First-principles data

## monoclinic RbSrNbO$_{4}$ (P2$_{1}$/m)
r²SCAN + SOC results
spin splitting ΔE$_{VB}$: 0.00 meV
valence-band spin-splitting strength α$_{v}$: 0.00 eV Å
spin splitting Δ$_{CB}$: 0.00 meV
spin-splitting parameter α of the conduction band: 0.00 eV Å